compound & space group & system & theory & remark & substitutional energy [eV] \\
\hline
wolframite InTaO4 & P2/c & Ir substituting for Ta, 1 in 4 & HSE06 hybrid DFT & doubtful: it includes the strain energy of another functional's geometry & 9.2 \\
Ti₃Pd₅ & P4/mmm & Hf_{Pd} center (next to 9 Pd and 5 Ti), 1 in 20 & r²SCAN+SOC & doubtful: it includes the strain energy of another functional's geometry & 1.7 \\
Mg₂Ga₅ & I4/mmm & Cu_{Mg} center, 1 in 12 & r2SCAN meta-GGA & - & 1.0 \\
Co₂AuS₄ & I4₁/amd & Mn_{Au} center, 1 in 4 & MACE-MPA-0 (machine-learned potential) & - & -1.6 \\
rhombohedral LaGaO₃ & - & Ba_{La} center, 1 in 8 & DFT-LDA & doubtful: it includes the strain energy of another functional's geometry & 3.9 \\
Cu2ZnSnS4 & I-4 & Au substituting for Sn, 1 in 4 & r²SCAN+D3(BJ)-ATM & doubtful & 2.1 \\
ZnAl2O4 spinel & Fd-3m & Sc substituting for Al, 1 in 16 & HSE06 hybrid DFT & doubtful: it includes the strain energy of another functional's geometry & -0.7 \\
CsCuS & Cmcm & Cl_{S} center, 1 in 12 & DFT-LDA & doubtful: it includes the strain energy of another functional's geometry & 1.2 \\